Computed values

## α-cristobalite SiO2(101) with 4.9 single silanols per nm², etch step (*CH2)2(*O)SiF + HF(g) + H2O(g) → (*CH2)2SiF2 + *OH + H2O(g) (HF breaking the Si-O back bond, with H2O as the proton's relay; CH2 in place of two of the site's O neighbours), 1.63 nm² cell
HSE06-D3(BJ)//r2SCAN+rVV10 with a ωB97M-V cluster correction results
remark: not checked against measurements; a better way to the gas may need less
desorption energy of the gas-phase product: 0.61 eV

## hexagonal La2O3 (P-3m1), hafnium on the lanthanum site adjacent to a vacancy on the lanthanum sublattice, charge -3, spin 1/2, about C1 symmetry, nucleus: La with 7 O at 2.32 to 2.90 Å, 3.75 Å from the atom with the most spin
HSE results
remark: not fully relaxed; probably depends on the cell's size; the isotropic part lacks core polarization
eigenvalue of the ¹³⁹La hyperfine interaction tensor with the smallest absolute value: 27.5 MHz
¹³⁹La A-tensor principal component (intermediate in magnitude): 32.7 MHz
largest-magnitude principal value of the ¹³⁹La hyperfine tensor: 44.9 MHz

## β-Ga2O3 (C2/m), Na on Ga's site, octahedral Ga site, neutral
HSE06 (partly with r2SCAN force constants) + T-matrix results
remark: not checked against measurements; rough, as an atom is too loosely held to be harmonic
lowest resonance frequency in phonon scattering from the phase shifts, including broad resonances: 1.5 THz

## the aqueous oxidation of the Si-H bond of SiH(OH)2-H by H2O2, 3 further explicit waters, etchant at 1 mol/L, one-step oxidation
r2SCAN-D4/SMD//B3LYP-D4 results
remark: this method missed its lab check
activation free energy at 25 °C (largest rise from the reactants or any earlier minimum): 83.7 kJ mol⁻¹
log10 of the pseudo-first-order Eyring rate constant per bond in s⁻¹ at 25 °C and 1 mol/L etchant: -1.9